Ag2AsS3 (space group Imm2), -4.5% biaxial strain in the (100) plane, other dimensions held by HSE06 (remark: doubtful: it relaxed to a cell whose proportions differ from the given one's by over 8%) -> calculated energy gap 0.0 eV
YScPdCu (space group F-43m) by r2SCAN+D3(BJ)-ATM -> atomic volume 19 Å³ per atom
Pb2Fe2OS2F2 (space group #139), -3% biaxial strain in the (001) plane by HSE06 (remark: doubtful) -> calculated energy gap 1.4 eV
ScInAl2N4 (space group #166), at 10 GPa by SCAN -> atomic volume 10 Å³ per atom
NiWO4 (space group P2/c), +3% biaxial strain in the (100) plane by PBEsol+SOC (remark: not the ground state) -> magnetic moment 0.3 Bohr magnetons per atom
WPdSi2 (space group #123) by PBEsol -> atomic volume 14 Å³ per atom
Hf2MoPt (space group #123) by PBEsol -> resistivity ρ at 300 K 17 micro-ohm cm
BeHg3S2Se2 (space group #42), +2% biaxial strain in the (001) plane, other dimensions held by r2SCAN -> strain energy per atom 7.360 meV/atom, half-trace of the in-plane stress tensor (compression negative) 2.334 GPa
GeHf3O8 (space group #10) by r2SCAN -> bulk modulus K 237 GPa
CdZn2S2Se (space group #21) by HSE06 -> calculated smallest direct gap 1.806 eV
GaAl2BAs4 (space group #156) by r2SCAN -> atomic volume 21 Å³ per atom
TaNbCo2Si2 (space group #115), -1.5% biaxial strain in the (001) plane by r2SCAN -> calculated smallest direct gap 1.533 eV
Cd3Mg5S6Se2 (space group #156) by r2SCAN -> harmonic average of the effective mass of holes over crystal directions 0.494 m0
CuF3 (space group #167), +1.2% biaxial strain in the (10-10) plane by PBEsol -> calculated energy gap 0.0 eV
NaAg2InCl6 (space group #146) by N12 -> relative permittivity ε_r (electronic contribution, averaged over directions) 3.409, directionally averaged long-wavelength refractive index 1.847
CsTlIn2Br4 (space group #10) by BLYP -> calculated energy gap 2.5 eV